First-principles data

* La₄PtGa₃ (Pmm2): r2SCAN meta-GGA DOS(E_F) (with SOC) 0.82 per eV per atom
* ZrZn2Sb (I-4m2): r2SCAN meta-GGA DOS(E_F) (with SOC) 0.33 per eV per atom
* NbNiAuZn (P4mm): r2SCAN meta-GGA DOS(E_F) (with SOC) 0.69 per eV per atom
* Ni₃Pt₃Sn₂ (Pmmm): r2SCAN meta-GGA DOS(E_F) (with SOC) 0.36 per eV per atom
* Nb₄RuPt₃ (Pmmm): r2SCAN meta-GGA DOS(E_F) (with SOC) 0.70 per eV per atom, cohesive energy with SOC 6.46 eV per atom
* RaVSeS2 (Amm2): r2SCAN+rVV10 DOS(E_F) (with SOC) 0.44 per eV per atom
* Hf₂TiPd₄As₄ (Pm): r2SCAN meta-GGA DOS(E_F) (with SOC) 0.13 per eV per atom
* Pd₃Te₄ (Fd3̄m): r2SCAN+rVV10 DOS(E_F) (with SOC) 0.61 per eV per atom
* In₄Bi₅ (C2/m): r2SCAN+rVV10 DOS(E_F) (with SOC) 0.55 per eV per atom
* CaMgTl₂ (Fm3̄m): r2SCAN meta-GGA DOS(E_F) (with SOC) 0.22 per eV per atom
* Y₆Sb₂AsTe₃ (C2/m): r2SCAN+rVV10 DOS(E_F) (with SOC) 0.34 per eV per atom
* Ba₄SrBi₃O₁₂ (Im3̄m): r2SCAN meta-GGA DOS(E_F) (with SOC) 0.15 per eV per atom
* NiAg₃Au₁₂ (P4/mmm): r2SCAN meta-GGA DOS(E_F) (with SOC) 0.33 per eV per atom
* La₃Ni₂RhPt₆ (R3̄m): r2SCAN meta-GGA DOS(E_F) (with SOC) 0.61 per eV per atom, cohesive energy with SOC 5.61 eV per atom
* In3SnBi4 (C2/m): r2SCAN+rVV10 DOS(E_F) (with SOC) 0.47 per eV per atom
* RbVTe₂ (C2/c): r2SCAN+rVV10 DOS(E_F) (with SOC) 0.15 per eV per atom